DFT results

When an O atom (bonded to 2 Ga and 1 Zn; 3.20 Å from the defect) at interstitial H (charge -1; as a hydroxyl; nearest metals Zn at 2.5 Å, Zn at 2.5 Å, Ga at 2.7 Å, In at 2.9 Å and Ga at 3.0 Å) in amorphous InGaZnO4 is calculated with r2SCAN meta-GGA (remark: not checked against measurements; a learned potential made the glass; it may ionize in a larger cell; metals trap two of the electrons, and in HSE06 such forms are almost never as stable as charge +1; without the cell's charged background, about 0.2 eV higher per unit of positive charge; with the core hole its sign may differ), the initial-state O 1s binding-energy shift (relative to its element's mean in the defect-free film) is -0.54 eV and the initial-state O 1s binding-energy shift (relative to the same atom without the defect) is -0.11 eV.